Task: estimate the HSE06 result for an O vacancy with added 2 H near the interface of SiO2 on relaxed Si0.25Ge0.75(001) (0.0 Å into the amorphous SiO2 from interface 1) (remark: one site in one model; not checked against measurements).
Answer: binding energy (positive if bound) relative to 2 separate atoms of interstitial H 8.6 Å into the Si0.25Ge0.75 (Fermi level at the VBM of Si0.25Ge0.75) 2.29 eV, binding energy (positive if bound) relative to 2 separate atoms of interstitial H 8.6 Å into the Si0.25Ge0.75 (Fermi level at mid-gap of Si0.25Ge0.75) 2.86 eV and binding energy (positive if bound) relative to 2 separate atoms of interstitial H 8.6 Å into the Si0.25Ge0.75 (Fermi level at the CBM of Si0.25Ge0.75) 2.02 eV